Simulation summary

We ran DFT (r2SCAN) on Ni3PdPt3 (space group R-3) and found that its DOS at E_F with SOC is 1.03 per eV per atom.

When CoNi2Pt (space group I4/mmm) is calculated with DFT (r2SCAN), the DOS at E_F with SOC is 1.00 per eV per atom and the atomisation energy per atom including spin-orbit effects is 4.79 eV/atom.

We ran r²SCAN+U+rVV10 on AgCoI4 (space group I-4) and found that its DOS at E_F with SOC is 0.79 per eV per atom.

We ran r²SCAN+rVV10 on PdBi2 (space group Fm-3m) and found that its DOS at E_F with SOC is 0.36 per eV per atom.

When WMoRh (space group I4mm) is calculated with DFT (r2SCAN), the DOS at E_F with SOC is 0.39 per eV per atom.

We ran DFT (r2SCAN) on BaMgPtAg (space group R3m) and found that its DOS at E_F with SOC is 0.33 per eV per atom.

When Sr4RhSb (space group C2/c) is calculated with DFT (r2SCAN), the DOS at E_F with SOC is 0.38 per eV per atom.

We ran DFT (r2SCAN) on Sr3Pt3Al (space group Cmcm) and found that its DOS at E_F with SOC is 0.44 per eV per atom.

We ran DFT (r2SCAN) on Pt3Zn8 (space group C2/m) and found that its DOS at E_F with SOC is 0.22 per eV per atom and its atomisation energy per atom including spin-orbit effects is 2.91 eV/atom.

We ran DFT (r2SCAN) on TaNi15Zn4 (space group P4/mmm) and found that its DOS at E_F with SOC is 0.56 per eV per atom and its atomisation energy per atom including spin-orbit effects is 4.26 eV/atom.

We ran DFT (r2SCAN) on CaPt2In3 (space group Pn-3m) and found that its DOS at E_F with SOC is 0.57 per eV per atom.

When FeRuIr3 (space group C2/m) is calculated with DFT (r2SCAN), the DOS at E_F with SOC is 0.82 per eV per atom and the atomisation energy per atom including spin-orbit effects is 6.02 eV/atom.

When NbVWMo (space group F-43m) is calculated with DFT (r2SCAN), the DOS at E_F with SOC is 0.73 per eV per atom.

When HfPd4Zn3 (space group Pmma) is calculated with DFT (r2SCAN), the DOS at E_F with SOC is 0.28 per eV per atom.

We ran DFT (r2SCAN) on SrRuIrGe2 (space group I-4m2) and found that its DOS at E_F with SOC is 0.44 per eV per atom.

We ran r²SCAN+rVV10 on ordered CoSeI0.5Cl0.5 (space group Pmm2) and found that its DOS at E_F with SOC is 0.13 per eV per atom.

When Au5Bi4 (space group I4/mmm) is calculated with DFT (r2SCAN), the DOS at E_F with SOC is 0.39 per eV per atom.

When Ca2Ir3Si5 (space group C2/c) is calculated with DFT (r2SCAN), the DOS at E_F with SOC is 0.21 per eV per atom and the atomisation energy per atom including spin-orbit effects is 5.51 eV/atom.

When Ba5AsI5 (space group C2/m) is calculated with r²SCAN+rVV10, the DOS at E_F with SOC is 0.44 per eV per atom.

When Pd9Pt2Sb (space group P4/mmm) is calculated with DFT (r2SCAN), the DOS at E_F with SOC is 1.22 per eV per atom.

When PbCu2MnCl8 (space group P-1) is calculated with r²SCAN+U+rVV10, the DOS at E_F with SOC is 0.31 per eV per atom.

When Y4IrAl (space group F-43m) is calculated with DFT (r2SCAN), the DOS at E_F with SOC is 0.64 per eV per atom and the atomisation energy per atom including spin-orbit effects is 4.95 eV/atom.

When La4CuTe3 (space group P2/c) is calculated with r²SCAN+rVV10, the DOS at E_F with SOC is 0.67 per eV per atom.

We ran DFT (r2SCAN) on Pd3PtAu6 (space group P2_1/m) and found that its DOS at E_F with SOC is 0.42 per eV per atom.

We ran DFT (r2SCAN) on Ba2Pt4GaSn3 (space group P-4m2) and found that its DOS at E_F with SOC is 0.62 per eV per atom.

We ran DFT (r2SCAN) on MoIrZn2 (space group P4mm) and found that its DOS at E_F with SOC is 0.37 per eV per atom.

When La3Ag2Sn4 (space group C2/m) is calculated with DFT (r2SCAN), the DOS at E_F with SOC is 0.38 per eV per atom.

We ran DFT (r2SCAN) on MnNiPt6 (space group P4/mmm) and found that its DOS at E_F with SOC is 0.95 per eV per atom and its atomisation energy per atom including spin-orbit effects is 5.11 eV/atom.

We ran DFT (r2SCAN) on La4Au2N (space group I4/mmm) and found that its DOS at E_F with SOC is 0.80 per eV per atom.

When CsMnThS3 (space group Cmcm) is calculated with r²SCAN+rVV10, the DOS at E_F with SOC is 0.20 per eV per atom.

We ran DFT (r2SCAN) on Hf2V3Mn (space group R-3m) and found that its DOS at E_F with SOC is 0.90 per eV per atom and its atomisation energy per atom including spin-orbit effects is 4.96 eV/atom.

When CsReH2Br8 (space group C2/m) is calculated with r²SCAN+rVV10, the DOS at E_F with SOC is 0.21 per eV per atom.